- GaIn2 (space group Cmmm, orthorhombic): PBEsol theoretical density 7.193 g/cc, average nearest-neighbor distance 3.107 Å, unit-cell edge length a 4.673 Å, b-axis length 12.71 Å, lattice constant c 4.656 Å
- Ni2Cu (space group P-3m1): PBEsol theoretical density 9.374 g/cc, average nearest-neighbor distance 2.456 Å, unit-cell edge length a 2.463 Å, lattice constant c 24.41 Å, average distance from the Ni site to its 12 nearest neighbors 2.466 Å
- SiIn (space group F-43m, cubic): PBE theoretical density 4.176 g/cc, average nearest-neighbor distance 2.643 Å, unit-cell edge length a 6.103 Å, minimum In–neighbor distance d_min 2.643 Å
- GaMg2K (space group F-43m, cubic): PBEsol theoretical density 2.580 g/cc, unit-cell edge length a 7.401 Å, average distance from the Mg site to its 8 nearest neighbors 3.205 Å